DFT-PBEsol run on SnSeTe, sheet (remark: doubtful) finished: work function = 5.09 eV